We ran hybrid DFT (HSE06) on Hf2TaV3C4 (P-3m1) and found that its ΔH_f is -0.6 eV/atom. We ran WC on PtNi5 (P-62m) (remark: doubtful: it includes the strain energy of another functional's geometry) and found that its ΔH_f is 0.0 eV/atom. We ran rev-vdW-DF2 on In2CuGeO5 (P3m1) and found that its ΔH_f is -1.1 eV/atom. We ran DFT (PBEsol) on TlInSe (C2/m) and found that its ΔH_f is -0.3 eV/atom. When ordered Ta0.75Nb0.25Al3 (Im-3m) is calculated with hybrid DFT (HSE06) (remark: doubtful: it includes the strain energy of another functional's geometry), the ΔH_f is -0.2 eV/atom. When Lu6Te2S (C2/m) is calculated with PET-MAD-S 1.6 (machine-learned potential), the ΔH_f is -1.0 eV/atom. We ran AM05 on ZrAu3 (Pmmn) (remark: doubtful: it includes the strain energy of another functional's geometry) and found that its ΔH_f is -0.5 eV/atom. When LiNbRuSi (F-43m) is calculated with SG4, the ΔH_f is -0.6 eV/atom.